Simulation summary

DFT (r2SCAN) run on ordered Zr₀.₅Ti₀.₅Cl₄ (P2) (remark: doubtful: it includes the strain energy of another functional's geometry) finished: energy of mixing from TiCl4 and ZrCl4 in the P2/c structure = 1.899 meV/atom